DFT results

## Ti(CH3)Cl adsorbed on Al-terminated γ-TiAl(110)
rev-vdW-DF2 results
shortest Ti(adsorbate)–Ti(surface) bond length: 2.59 Å
nearest surface Al distance from adsorbate Ti: 2.69 Å
nearest surface Al distance from adsorbate C: 2.22 Å
nearest surface Al distance from adsorbate Cl: 2.51 Å
d(Ti–C) in the adsorbate: 2.15 Å
length of the longest C-H bond within the adsorbed species: 1.12 Å